Calculated properties

Task: estimate the r²SCAN+U result for Br6NpRbSr (P-31c, trigonal).
Answer: E_form -2.1 eV/atom

Q: What does r²SCAN+rVV10 give for Br4FTl5 (I4/mmm, tetragonal)?
A: The E_form is -1.1 eV/atom.

Q: What does r²SCAN give for Cu2Hf2Sn (Cmmm, orthorhombic)?
A: The E_form is -0.3 eV/atom.

Q: What does r²SCAN+rVV10 give for C21H16O (P-1, triclinic)?
A: The E_form is 0.0 eV/atom.

Task: estimate the r²SCAN+rVV10 result for Cl6K2MgPb (P21/c, monoclinic).
Answer: E_form -2.0 eV/atom

Task: estimate the r²SCAN+rVV10 result for C13H11NO3S (P-1, triclinic).
Answer: E_form -0.1 eV/atom

Task: estimate the r²SCAN+U result for PuH2CP2O6 (C2/m, monoclinic).
Answer: E_form -2.1 eV/atom

Q: What does r²SCAN give for AuLa3Ni8 (R3m, rhombohedral)?
A: The E_form is -0.3 eV/atom.

Task: estimate the r²SCAN+rVV10 result for Rb3Tl2AgBr6 (C2/m).
Answer: E_form -1.3 eV/atom

Task: estimate the r²SCAN+rVV10 result for BiIn3 (I4/mmm, tetragonal).
Answer: E_form 0.0 eV/atom

Q: What does r²SCAN give for BaTm2ZnO5 (Pnma)?
A: The E_form is -3.2 eV/atom.

Task: estimate the r²SCAN+rVV10 result for C3H4N2OS (P21/c).
Answer: E_form -0.3 eV/atom

Task: estimate the r²SCAN result for BrHgLaO2 (P21/m, monoclinic).
Answer: E_form -2.1 eV/atom

Q: What does r²SCAN+U give for Cu3F8Sn (C222, orthorhombic)?
A: The E_form is -1.9 eV/atom.

Q: What does r²SCAN give for AgNa2NbS4 (I-42m, tetragonal)?
A: The E_form is -1.0 eV/atom.

Q: What does r²SCAN give for Hf6MoSb2 (P-62m)?
A: The E_form is -0.4 eV/atom.

Q: What does r²SCAN give for Ba2Eu2O8PtZn (Pnma, orthorhombic)?
A: The E_form is -2.4 eV/atom.

Task: estimate the r²SCAN result for NiPt3 (Imm2, orthorhombic).
Answer: E_form 0.0 eV/atom

Q: What does r²SCAN give for K2Ag2TeO6 (C2/m)?
A: The E_form is -1.0 eV/atom.

Q: What does r²SCAN+rVV10 give for RbBiPo2 (R-3m)?
A: The E_form is -0.6 eV/atom.

Task: estimate the r²SCAN+rVV10 result for Bi5Pt3Te (P2/m, monoclinic).
Answer: E_form -0.3 eV/atom

Task: estimate the r²SCAN result for Ni6ZnB3 (Cmc21).
Answer: E_form -0.2 eV/atom

Q: What does r²SCAN+rVV10 give for I7Pu3Se (P3m1, trigonal)?
A: The E_form is -1.5 eV/atom.

Task: estimate the r²SCAN result for La3N2S (P-3m1, trigonal).
Answer: E_form -1.9 eV/atom